First-principles data

orthorhombic Nb3TiCN2 (Imm2) by PET-MAD-S 1.6 (machine-learned potential) → shear modulus (Hill average) 117.5 GPa, Young's modulus (Hill average) 302.2 GPa, Poisson's ratio (Hill average) 0.286, longitudinal speed of sound in a polycrystal 7.332 km/s, transverse speed of sound in a polycrystal 4.016 km/s, elastic Debye temperature 583.4 K
trigonal ordered Ga0.625In0.375N (P3m1) by PET-OMAD-S (machine-learned potential) → shear modulus (Hill average) 72.69 GPa, Young's modulus (Hill average) 188.6 GPa, elastic constant C11 254.5 GPa, elastic constant C12 107.9 GPa, elastic constant C13 89.55 GPa, elastic constant C33 317.9 GPa
tetragonal Rb2LiZrOF5 (I4mm) by SevenNet-l3i5 (machine-learned potential) → shear modulus (Hill average) 15.36 GPa, Young's modulus (Hill average) 40.30 GPa, elastic constant C11 70.43 GPa, elastic constant C12 17.20 GPa, elastic constant C13 26.32 GPa, elastic constant C33 44.75 GPa
trigonal Ag2CuAl9 intermetallic (P-3m1) by EAM (force field) → shear modulus (Hill average) 32.56 GPa, Young's modulus (Hill average) 88.26 GPa, elastic constant C11 148.9 GPa, elastic constant C12 80.36 GPa, elastic constant C13 75.60 GPa, elastic constant C33 152.9 GPa
Mg3Pt2In (P4/mmm) by MACE-MPA-0 (machine-learned potential) → shear modulus (Hill average) 24.03 GPa, Young's modulus (Hill average) 64.45 GPa, elastic constant C11 94.93 GPa, elastic constant C12 52.08 GPa, elastic constant C13 60.04 GPa, elastic constant C33 75.86 GPa
ZnSbS3 (C2/m) by PET-MAD-S 1.6+D3(BJ) (machine-learned potential) → shear modulus (Hill average) 16.26 GPa, Young's modulus (Hill average) 40.87 GPa, Poisson's ratio (Hill average) 0.257
orthorhombic TiIrPtFe intermetallic (Pmmm) by PET-OMat-S (machine-learned potential) → shear modulus (Hill average) 114.0 GPa, Young's modulus (Hill average) 269.0 GPa, Poisson's ratio (Hill average) 0.180, longitudinal speed of sound in a polycrystal 4.491 km/s, transverse speed of sound in a polycrystal 2.807 km/s, elastic Debye temperature 381.2 K
orthorhombic Be2SnZn2Te5 (beryllium tin zinc telluride) (Imm2) by MACE-MPA-0 (machine-learned potential) (remark: doubtful: the cell is unstable against strain in DFT) → shear modulus (Hill average) 8.75 GPa, Young's modulus (Hill average) 24.39 GPa, Poisson's ratio (Hill average) 0.394, longitudinal speed of sound in a polycrystal 3.110 km/s, transverse speed of sound in a polycrystal 1.303 km/s, elastic Debye temperature 142.5 K
rhombohedral ordered In0.5Al2.5N2As (R3) by PET-OMAD-S (machine-learned potential) → shear modulus (Hill average) 41.83 GPa, Young's modulus (Hill average) 110.5 GPa, elastic constant C11 193.2 GPa, elastic constant C12 86.54 GPa, elastic constant C13 53.55 GPa, elastic constant C33 161.4 GPa
Nb2VMo (F-43m) by PET-OMAD-S (machine-learned potential) → shear modulus (Hill average) 32.46 GPa, Young's modulus (Hill average) 91.70 GPa, elastic constant C11 252.1 GPa, elastic constant C12 136.4 GPa, elastic constant C44 21.59 GPa, Poisson's ratio (Hill average) 0.413
rhombohedral Ti3Cr2 intermetallic (R-3m) by HISS → shear modulus (Hill average) 73.45 GPa, Young's modulus (Hill average) 193.4 GPa, elastic constant C11 288.3 GPa, elastic constant C12 152.2 GPa, elastic constant C13 86.91 GPa, elastic constant C33 352.7 GPa
ScInSe2 (R3m) by SevenNet-l3i5 (machine-learned potential) → shear modulus (Hill average) 12.02 GPa, Young's modulus (Hill average) 32.01 GPa, elastic constant C11 55.85 GPa, elastic constant C12 20.86 GPa, elastic constant C13 20.81 GPa, elastic constant C33 48.95 GPa
rhombohedral Ga5N4As (R3m) by PET-MAD-S 1.6 (machine-learned potential) → shear modulus (Hill average) 71.92 GPa, Young's modulus (Hill average) 185.4 GPa, elastic constant C11 245.1 GPa, elastic constant C12 101.0 GPa, elastic constant C13 80.50 GPa, elastic constant C33 304.9 GPa
monoclinic YHOSe (P21/m) by MACE-MPA-0 (machine-learned potential) → shear modulus (Hill average) 26.65 GPa, Young's modulus (Hill average) 69.23 GPa, Poisson's ratio (Hill average) 0.299, longitudinal speed of sound in a polycrystal 4.561 km/s, transverse speed of sound in a polycrystal 2.443 km/s, elastic Debye temperature 314.7 K
orthorhombic BaTeI (Immm) by PET-MAD-S 1.6 (machine-learned potential) → shear modulus (Hill average) 7.16 GPa, Young's modulus (Hill average) 18.84 GPa, Poisson's ratio (Hill average) 0.315, longitudinal speed of sound in a polycrystal 2.335 km/s, transverse speed of sound in a polycrystal 1.213 km/s, elastic Debye temperature 114.0 K
ScBiAs2Se4Te2 (Cm) by PET-OMAD-S+D3(BJ) (machine-learned potential) → shear modulus (Hill average) 25.69 GPa, Young's modulus (Hill average) 65.39 GPa, highest zone-centre vibration of the computed cell 266.0 cm⁻¹, energy of mixing from ScAs3Se4Te2 and ScBi3Se4Te2 in the Cm structure -0.234 meV/atom, Poisson's ratio (Hill average) 0.272
SrZnO2 (P3121) by rigid-ion Morse (force field) → shear modulus (Hill average) 25.77 GPa, Young's modulus (Hill average) 70.33 GPa, elastic constant C11 131.8 GPa, elastic constant C12 82.43 GPa, elastic constant C13 64.49 GPa, elastic constant C33 104.6 GPa
trigonal ordered Cd0.375Hg0.25Zn0.375S (P3m1) by PET-MAD-S 1.6+D3(BJ) (machine-learned potential) → shear modulus (Hill average) 18.39 GPa, Young's modulus (Hill average) 50.43 GPa, elastic constant C11 86.31 GPa, elastic constant C12 52.28 GPa, elastic constant C13 48.09 GPa, elastic constant C33 120.0 GPa
rhombohedral In3Ti3AlAs7 (indium titanium aluminum arsenide) (R3m) by MACE-MPA-0 (machine-learned potential) → shear modulus (Hill average) 8.31 GPa, Young's modulus (Hill average) 23.59 GPa, elastic constant C11 71.19 GPa, elastic constant C12 54.37 GPa, elastic constant C13 32.82 GPa, elastic constant C33 63.43 GPa
MgHgS2 (Pmc21) by PET-OMat-S+D3(BJ) (machine-learned potential) → shear modulus (Hill average) 15.28 GPa, Young's modulus (Hill average) 42.13 GPa, energy relative to the R-3m structure -24.14 meV/atom, Poisson's ratio (Hill average) 0.378, longitudinal speed of sound in a polycrystal 3.948 km/s, transverse speed of sound in a polycrystal 1.748 km/s
rhombohedral ordered Cd0.8Zn0.2S0.2Te0.8 (R3m) by Stillinger-Weber (force field) → shear modulus (Hill average) 22.48 GPa, Young's modulus (Hill average) 58.32 GPa, elastic constant C11 82.00 GPa, elastic constant C12 33.65 GPa, elastic constant C13 29.85 GPa, elastic constant C33 81.43 GPa
tetragonal Rb2AuH5 (rubidium gold hydride) (I4mm) by PET-OMAD-S (machine-learned potential) → shear modulus (Hill average) 5.84 GPa, Young's modulus (Hill average) 15.09 GPa, elastic constant C11 19.67 GPa, elastic constant C12 7.88 GPa, elastic constant C13 8.60 GPa, elastic constant C33 19.93 GPa
trigonal Al6N2P3As (P3m1) by DFT-PBEsol → shear modulus (Hill average) 42.16 GPa, Young's modulus (Hill average) 110.6 GPa, elastic constant C11 145.0 GPa, elastic constant C12 69.58 GPa, elastic constant C13 58.94 GPa, elastic constant C33 225.6 GPa
tetragonal Sr2FeO2F2 (I4/mmm) by MACE-MPA-0 (machine-learned potential) → shear modulus (Hill average) 39.90 GPa, Young's modulus (Hill average) 102.7 GPa, elastic constant C11 143.4 GPa, elastic constant C12 88.00 GPa, elastic constant C13 35.64 GPa, elastic constant C33 128.2 GPa